| Crystal | Symmetry | Case | Method | Mean electron mass [m_e] |
|---|---|---|---|---|
| SiS2 | P4_2/nmc | 2D sheet, 1L nanosheet | r²SCAN+D3(BJ) | 0.28 |